compound, system, theory, remark, thermodynamic energy threshold E_thr at 0 K [eV]
gas-phase dissociative electron attachment e⁻ + AlMe(acac) → AlMe + acac⁻, acac: acetylacetonato, B2GP-PLYP-D3(BJ)//ωB97X-D3(BJ), not checked against measurements, 1.36
gas-phase EI fragmentation NbF5(CO) + e⁻ → [NbF4(CO)]⁺ + F + 2e⁻, -, r²SCAN-D4//ωB97X-D3(BJ), not checked against measurements, 13.09
the gas-phase ion-pair formation e⁻ + HfCp2(OMe) → HfCp(OMe)⁺ + Cp⁻ + e⁻, -, ωB97M-V//ωB97X-D3(BJ), not checked against measurements, 8.51
the gas-phase dissociative ionization e⁻ + PH2F → PH2⁺ + F + 2 e⁻, -, ωB97M-V//ωB97X-D3(BJ), not checked against measurements, 14.47
gas-phase dissociative ionization e⁻ + Ni(CO)3(SMe2) → Ni(CO)3 + Me2S⁺ + 2 e⁻, -, r²SCAN-D4//ωB97X-D3(BJ), not checked against measurements, 9.41
ion-pair production in the gas phase (e + MnI(CO)2 → Mn(CO)2⁺ + I⁻ + e), -, CCSD(T)//ωB97X-D3(BJ), not checked against measurements, 6.63
gas-phase ion-pair formation e⁻ + SiF3(OMe) → SiF2(OMe)⁺ + F⁻ + e⁻, -, B2GP-PLYP-D3(BJ)//ωB97X-D3(BJ), not checked against measurements, 11.44
gas-phase EI fragmentation InFCl + e⁻ → [InF]⁺ + Cl + 2e⁻, -, PBE0-D3(BJ)//ωB97X-D3(BJ), not checked against measurements, 11.71
reaction Ni(C2H4)(CO)3(g) + e⁻ → Ni(CO)3(g) + C2H4⁺(g) + 2e⁻, -, ωB97M-V//ωB97X-D3(BJ), not checked against measurements, 10.86
gas-phase ion-pair formation e⁻ + C5Me5H → C9H13⁺ (SMILES CC1=C(C)C(C)=C(C)[CH]1) + CH3⁻ + e⁻, parent molecule: pentamethylcyclopentadiene, B2GP-PLYP-D3(BJ)//ωB97X-D3(BJ), not checked against measurements; a ground state's spin is unsure, 9.90
the gas-phase ion-pair formation e⁻ + AlCl3(PH3) → AlCl2(PH3)⁺ + Cl⁻ + e⁻, -, B2GP-PLYP-D3(BJ)//ωB97X-D3(BJ), not checked against measurements, 7.88
CH2Cl⁻ + H dissociation channel of electron attachment to an isolated CH3Cl molecule, -, ωB97M-V//ωB97X-D3(BJ), not checked against measurements, 3.53